DFT results

Crystal & Case & Functional & Remark & Onset of the O K-edge absorption (where the cross-section reaches 0.25 Mb) [eV] & Centroid of the O K-edge absorption (over 528 to 548 eV) [eV] & Peak energy of the O K-edge absorption (1st of 2 peaks) [eV] & Peak energy of the O K-edge absorption (2nd of 2 peaks) [eV] \\
\hline
a-InGaZnO$_{4}$ obtained at a quenching rate of 3 K ps⁻¹ & O atom (neighbours Ga at 1.86 Å (which has 4 O), In at 2.08 Å (5 O), In at 2.17 Å (6 O)), undefected host, quenched structure no. 8, broadening width 1 eV, energies corrected to reproduce the experimental peak in ZnO & r²SCAN with a full core hole & such values missed their lab check; a learned potential made the glass & 531.92 & 538.32 & 533.7 & 537.2 \\